Computed values

formula	system	theory	remark	result
α-Al2O3	O self-interstitial, total magnetic moment 1 μB for q = -1 and 0 μB for q = -2	HISS	one charge is never the lowest (negative U); such values missed their lab check	luminescence band width at 0 K for capture of an electron by the defect with charge -1 0.89 eV; photoluminescence linewidth at 0 K for recombination of a valence-band hole with the defect in charge state -2 0.80 eV
single F-for-O substitution in an amorphous oxide with cation composition In:Ga:Zn = 3:2:1	O site with Ga–O = 2.00 Å and In–O = 2.15, 2.17, 2.23 Å before defect formation	HSE06 (relaxed in HSE06)	a learned potential made the glass; not checked against measurements; one site in one model	O-vacancy filling reaction energy vs. ½F2 (q_empty = 0, q_filled = +1, EF at CBM, favorable below zero) -4.77 eV; O-vacancy filling reaction energy vs. ½F2 (q_empty = +2, q_filled = +1, EF at CBM, favorable below zero) -4.20 eV
CH2NCH adsorbed on δ-Ni2Si(100) (b < a < c setting) with Ni termination	-	rev-vdW-DF2	this method missed its lab check	energy of formation from CH4(g), NH3(g) and H2(g) 2.89 eV
non-crystalline InGaZnO4	In atom (bonded to 5 O; 2.73 Å from the defect) at interstitial H (charge -1; as H on metal; nearest metals Zn at 1.6 Å, Zn at 1.8 Å, In at 2.7 Å, In at 2.7 Å and Zn at 3.2 Å)	r²SCAN	such values missed their lab check, which had only other elements; a learned potential made the glass; usually not the lowest form at this charge; includes a lasting rearrangement of the glass	indium-115 quadrupolar coupling C_Q 263 MHz; η (EFG) 0.73
Si(100)-(2×1) with two H per dimer, one on each dimer atom	reaction RuO4 → RuO3* + O* (with further changes of bonds, opening one of the surface's Si-Si bonds, with one of its O inserted into a bond of the surface), surface cell area 1.18 nm²	r2SCAN+rVV10	not checked against measurements; other bonds change too; the path was followed in a higher electronic state	E(adsorbed products) − E(separated reactants) -4.41 eV
N adatom defect in free-standing monolayer MoSe2 (2H phase)	-	r2SCAN+rVV10	the same atoms are lower as another defect; such values missed their lab check	(+/0) CTL above the VBM -0.01 eV; donor ionization energy (+/0) 1.58 eV; (+1/0) charge transition level relative to the vacuum level -5.59 eV; acceptor ionization energy (0/-) 1.34 eV; (0/-) CTL below the CBM 0.23 eV; (0/-1) charge transition level relative to the vacuum level -4.24 eV
free-standing HfO2 slab (parent phase: polar orthorhombic Pca21, orientation: (101), cation layers: 8)	c is the polar axis, positive surface N-doped and negative surface F-doped, each on 1 of its O sites per 36 Å² cell	r2SCAN+rVV10	not checked against measurements	average bond length in cation layer 7 from the positive polar surface 2.127 Å; average bond length in cation layer 8 from the positive polar surface 2.046 Å
clean ruthenium (0001) surface	isopropanol adsorbed, supercell area 1.01 nm², p_gas = 10 Pa	transition-state theory on rev-vdW-DF2//r2SCAN+rVV10	this method missed its lab check on desorption	log10 of the equilibrium fractional coverage by the intact molecule at 250 °C, ignoring reactions -4.3
gaseous ZnEt(NCO)	name: ethyl(isocyanato)zinc	binary-encounter-Bethe (BEB) theory on Hartree-Fock orbitals with an ωB97M-V threshold	not checked against measurements	electron-impact ionization rate constant (Maxwellian EEDF, Te = 2 eV) 1.8e-16 m³/s; electron-impact ionization rate constant (Maxwellian EEDF, Te = 3 eV) 1.7e-15 m³/s; electron-impact ionization rate constant (Maxwellian EEDF, Te = 5 eV) 1.3e-14 m³/s; electron-impact ionization rate constant (Maxwellian EEDF, Te = 10 eV) 7.2e-14 m³/s
gaseous Zn(iPr)2	name: diisopropylzinc	r2SCAN-D4//ωB97X-D3(BJ)	not checked against measurements	adiabatic ionisation potential (AIP) 7.26 eV
reaction Ni(tmeda)* → Ni* + tmeda* on Ni(111)	tmeda: tetramethylethylenediamine	rev-vdW-DF2	DFT didn't follow the whole path	Ni-N separation at the saddle point for the dissociating bond 2.83 Å; abs(ν_imag) at the TS, rigid slab 62 cm⁻¹; net Bader charge of the adsorbate at the transition state 0.11 e; ZPE correction to the forward barrier -0.08 eV
In-Ga-Zn oxide (amorphous, 1:3:2 metal atomic ratio)	O atom (of a hydroxyl; neighbours Ga at 1.85 Å (which has 4 O), Zn at 2.12 Å (5 O); H at 0.968 Å; 0.97 Å from the defect) at interstitial H (charge +1; as a hydroxyl; nearest metals Ga at 2.4 Å, Zn at 2.5 Å, Zn at 2.8 Å, Zn at 2.9 Å and Zn at 2.9 Å)	LAK ΔSCF on r2SCAN geometries	a learned potential made the glass; without the cell's charged background, about 0.2 eV higher per unit of positive charge	O 1s core-level shift (CLS) from the mean O binding energy in the pristine film 1.72 eV